DFT results

With r²SCAN ΔSCF, we obtain for the nearest metal to an H on metal at an O vacancy holding one H (charge -1; with two electrons trapped on metals) in glassy InGaZnO4 (remark: not checked against measurements; a learned potential made the glass; without the cell's charged background, about 0.2 eV higher per unit of positive charge; most sites may ionize in a larger cell; some sites include a lasting rearrangement of the glass; most sites are probably less stable than at charge +1) a core-level In 3d binding-energy shift (relative to its element's mean in the defect-free film, lowest of 13 sites where that is In) of -0.44 eV, a core-level In 3d binding-energy shift (relative to its element's mean in the defect-free film, highest of 13 sites where that is In) of 0.34 eV, a core-level In 3d binding-energy shift (relative to its element's mean in the defect-free film, mean over the 5 sites where it's bonded to 4 O and 1 H) of -0.12 eV and a core-level In 3d binding-energy shift (relative to its element's mean in the defect-free film, mean over the 6 sites where it's bonded to 5 O and 1 H) of -0.28 eV.